Simulation summary

formula & case & functional & volume per cation site (at the transition state) [Å³] & computed band gap (at the transition state) [eV] \\
\hline
polar o-Hf0.5Zr0.5O2 co-doped on the cation sublattice with Ca (3.12%) and Ta (6.25%) & zero stress, one Zr15Hf14Ta2CaO64 SQS supercell, best unconstrained minimum-energy path found for switching 32 f.u. & r2SCAN+rVV10 & 33.23 & 4.25 \\